First-principles data

Br1 Cl2 Cs1 Sn1 (I4/mcm) by r²SCAN+rVV10 => Cs 5p orbital occupancy per atom 6.0, occupied Cs 5p band center relative to the valence band maximum -9.02 eV, Sn 5s orbital occupancy per atom 1.9, occupied Sn 5s band center relative to the valence band maximum -6.15 eV, Sn 5p orbital occupancy per atom 1.4, Br 4p orbital occupancy per atom 5.5
Ga6 Mg1 Zn6 (Immm) by DFT-r2SCAN => Zn 3d orbital occupancy per atom 10, occupied Zn 3d band centre relative to EF -8.11 eV, Ga 4s orbital occupancy per atom 1.5, occupied Ga 4s band centre relative to EF -6.06 eV, Ga 4p orbital occupancy per atom 2.6, occupied Ga 4p band centre relative to EF -3.94 eV
Fe6CoPt (R-3m) by DFT-r2SCAN => Fe 3d orbital occupancy per atom 6.7, occupied Fe 3d band centre relative to EF -2.76 eV, Co 3d orbital occupancy per atom 7.8, occupied Co 3d band centre relative to EF -2.76 eV, Pt 5d orbital occupancy per atom 9.0, occupied Pt 5d band centre relative to EF -4.50 eV
ordered CuIn0.5Al0.5SeS (P1) by DFT-r2SCAN => Cu 3d orbital occupancy per atom 9.8, occupied Cu 3d band center relative to the valence band maximum -1.63 eV, In 5s orbital occupancy per atom 1.0, occupied In 5s band center relative to the valence band maximum -6.92 eV, In 5p orbital occupancy per atom 1.5, Al 3p orbital occupancy per atom 1.6